First-principles data

1. intermetallic W5Ru3 [#115]: r2SCAN+SOC formation energy 0.1 eV per atom